First-principles data

Crystal & System & Functional & Remark & Result \\
\hline
zircon-type ZrSiO$_4$ & interstitial hydrogen complexed with phosphorus on the silicon site, charge -1, spin 1/2, about C1 symmetry & r2SCAN on HSE06 geometries & this charge is never the stable one & net spin on all the H atoms 0.00 electrons; net spin on all the O atoms 0.20 electrons; net spin on all the P atoms 0.01 electrons; net spin on all the Si atoms 0.02 electrons; net spin on all the Zr atoms 0.77 electrons \\
amorphous ternary oxide containing indium and gallium in a mole ratio of 2 to 1 & In atom (with a share of the trapped electrons; neighbours O at 2.09, 2.11 and 2.25 Å; nearest metal In at 2.89 Å; 1.64 Å from the defect) at an O vacancy (charge 0; the missing O was bonded to 3 In; nearest metals In at 1.6 Å, In at 1.9 Å, In at 2.3 Å, In at 3.3 Å and In at 3.5 Å) & LAK on r2SCAN geometries & such values missed their lab check, which had only other elements; a learned potential made the glass; the sign means little, as η is near 1 & quadrupole coupling C_Q of ¹¹⁵In -192 MHz; field-gradient asymmetry η 0.84 \\